First-principles data

PBEsol ΔSCF on r2SCAN+rVV10 geometries gives an N atom (bonded to 2 C and Zr, and to Cu of the surface; one of 2 alike) of intact adsorbed Zr(NEtMe)4 on adsorbate-free Cu (111) facet (adsorption density 0.67 nm⁻²) (remark: not checked against measurements) a core-level N 1s binding-energy shift (relative to N bonded to 2 C and Zr in gaseous Zr(NEtMe)4, after adding the adsorbate-free surface's work function) of 0.28 eV.
HSE06 on r2SCAN geometries gives AlP (F-43m) with Mg replacing 3.12% of the Al atoms (7.6×10²⁰ cm⁻³) (periodically repeated neutral dopants, lattice constants fixed at the undoped r2SCAN values, no SOC) (remark: not checked against measurements) a hole–dopant scattering potential (rms matrix element × cell volume) for states 0.57 Å⁻¹ apart and 0.15 eV from the band edge of 64 eV Å³.